{"formula": "AgSr5Zn4(101)", "sg": "No. 123", "case": "film 7.5 angstroms in thickness", "xc": "optPBE-vdW", "calculated band gap [eV]": 0.00}
{"formula": "NOZr6", "sg": "No. 163", "case": "neutral Va(Zr), 32-atom supercell, referenced to the pure elements", "xc": "HSE06", "remark": "doubtful: it includes the strain energy of another functional's geometry", "formation energy [eV]": 3.63}
{"formula": "Nb3CN2", "sg": "R32", "case": "Ta substituting for Nb (site 1 of 2), 1 in 24", "xc": "rev-vdW-DF2", "density of states within about 0.4 eV of the Fermi level [states/eV per atom]": 0.360}
{"formula": "SeSi2", "sg": "No. 63", "case": "atomically thin sheet, 1 layer thick", "xc": "rVV10", "cleavage energy [J/m²]": 0.38}
{"formula": "ordered W0.5Mo0.5SSe", "sg": "No. 26", "xc": "HSE06+D3(BJ)", "remark": "doubtful", "electron effective mass [electron masses]": 0.60}
{"formula": "FeCuO", "sg": "P4/nmm", "xc": "optB86b-vdW", "remark": "not the ground state", "magnetic moment [μB per atom]": 1.14}
{"formula": "NbSn2Te4Se2", "sg": "C2/m", "xc": "rVV10", "formation energy [eV per atom]": -0.25}
{"formula": "rock-salt TiN", "sg": "Fm-3m", "case": "Ga substituting for Ti, 1 in 16", "xc": "PBEsol", "substitution energy [eV]": 4.37}
{"formula": "Al2CuPd", "sg": "No. 123", "xc": "WC", "density of states within about 0.4 eV of the Fermi level [states/eV per atom]": 0.208}
{"formula": "Cl6Cu2Mo", "sg": "No. 148", "case": "atomically thin sheet, 1 layer thick", "xc": "HSE06+D3(BJ)", "ionization energy [eV]": 6.85}
{"formula": "Ca2MnSnSe4", "sg": "P2/m", "case": "neutral O interstitial, 32-atom cell, from the pure elements", "xc": "r2SCAN", "formation energy [eV]": -1.05}
{"formula": "MoNb2Te6", "sg": "No. 12", "case": "atomically thin sheet, 2 monolayers", "xc": "r2SCAN+D3(BJ)", "mean distance to the nearest neighbour [Å]": 2.723, "height between the outermost atoms [Å]": 11.00, "mean spacing of the layers [Å]": 6.981}
{"formula": "CoSiZr(001)", "sg": "No. 62", "case": "film 17.6 angstroms in thickness", "xc": "r2SCAN+SOC", "work function [eV]": 3.35}
{"formula": "Ni4InSb", "sg": "Cmcm", "case": "(010) surface, 8.7 Å film", "xc": "PBEsol+DMFT", "largest lasting moment of a d shell in the paramagnet [μB]": 0.139, "largest instantaneous moment of a d shell [μB]": 0.993, "mass enhancement of the quasiparticles": 1.432}
{"formula": "Nb2O8TiZn", "sg": "No. 3", "case": "neutral Ti(i), 24-atom supercell, referenced to the pure elements", "xc": "MACE-MPA-0 (machine-learned potential)", "formation energy [eV]": -1.46}
{"formula": "Mg5Y3", "sg": "No. 65", "case": "Zn(Mg) (site 3 of 3), 1 out of 20", "xc": "r2SCAN+SOC", "density of states within about 0.4 eV of the Fermi level [states/eV per atom]": 0.743}
{"formula": "ordered Mg0.25Hg0.75Se0.5Te0.5", "sg": "No. 35", "case": "neutral Te(Se), 32-atom supercell, referenced to the pure elements", "xc": "r2SCAN+D4", "formation energy [eV]": 0.29}
{"formula": "ZrPd2Cu", "sg": "Pmmn", "case": "(001) surface, 9.7 Å film", "xc": "HSE06", "calculated band gap [eV]": 0.00}
{"formula": "Al2Mo2Ti", "sg": "No. 127", "xc": "r2SCAN", "lattice constant a [Å]": 6.754, "lattice constant c [Å]": 3.390, "density [g/cm³]": 6.309, "mean distance to the nearest neighbour [Å]": 2.528, "shortest distance between two atoms [Å]": 2.444}
{"formula": "ordered In0.8Ga0.2P(100)", "sg": "No. 82", "case": "film 13.7 angstroms in thickness", "xc": "PBEsol", "electron affinity [eV]": 3.81}
{"formula": "Fr2CdSe2", "sg": "Ibam", "case": "neutral Se vacancy, 30-atom cell", "xc": "DD-PBE0", "calculated widest gap near the Fermi level [eV]": 2.183, "calculated gap between filled and empty levels [eV]": 2.183}
{"formula": "Au2PdSb2Sn2(110)", "sg": "No. 12", "case": "film 11.8 angstroms in thickness", "xc": "AM05", "remark": "doubtful: it includes the strain energy of another functional's geometry", "surface energy [J/m²]": 0.74}
{"formula": "AlO6Sr2Zr", "sg": "No. 225", "case": "neutral Zr(Sr), 30-atom supercell, referenced to the pure elements", "xc": "r2SCAN", "formation energy [eV]": -3.97}
{"formula": "ClH2LuO2", "sg": "No. 62", "case": "N(O) (site 2 of 2), 12.5% N doping", "xc": "BLYP+D3", "net spin moment of the cell [μB]": 1, "largest spin moment on one atom [μB]": 0.655}
{"formula": "CuO3Si", "sg": "No. 51", "xc": "LC-ωPBE", "remark": "not the ground state", "largest spin moment on one atom [μB]": 0.741}
{"formula": "Al2CaO6Si", "sg": "No. 9", "case": "Sb(Si), 1 out of 4", "xc": "BEEF-vdW", "net spin moment of the cell [μB]": 1, "largest spin moment on one atom [μB]": 0.216}
{"formula": "ordered ZrZnGa0.5Al0.5", "case": "film with its surfaces parallel to the (11-20) planes, about 8 Å thick, with indium in place of the outermost aluminum", "xc": "PBEsol", "density of states within about 0.2 eV of the Fermi level [states/eV per atom]": 0.633}
{"formula": "CaNb2Ru3", "sg": "P4/mmm", "case": "Zr substituting for Nb, 1 in 8", "xc": "r2SCAN+rVV10", "density of states within about 0.4 eV of the Fermi level [states/eV per atom]": 0.421}
{"formula": "La3CdAlS7", "sg": "P63", "case": "neutral Cd-on-La antisite, 24-atom cell", "xc": "r2SCAN", "mean outward shift of the defect site's first shell of neighbours [Å]": 0.023, "largest shift of a host atom [Å]": 0.314}
{"formula": "Co2Sb2Sr(101)", "sg": "No. 139", "case": "film 8.0 angstroms in thickness", "xc": "r2SCAN", "mean distance to the nearest neighbour [Å]": 2.631, "distance between the film's outermost nuclei [Å]": 7.911, "shortest distance between two atoms [Å]": 2.490}
{"formula": "Hf2Ir2La(100)", "sg": "No. 139", "case": "film 4.5 angstroms in thickness", "xc": "r2SCAN+SOC", "density of states within about 0.2 eV of the Fermi level [states/eV per atom]": 1.001}
{"formula": "ScPt2Si2", "sg": "P4/nmm", "case": "(100) surface, 5.8 Å film", "xc": "r2SCAN", "work function [eV]": 4.58}